Calculated properties

F3 Sb1 [#63] by PBEsol => highest zone-centre vibration of the computed cell 457.5 cm⁻¹
Al1 In3 N1 P3 [#8] by PBEsol => highest zone-centre vibration of the computed cell 651.5 cm⁻¹, energy of mixing from In4NP3 and Al4NP3 in the Cm structure -32.31 meV/atom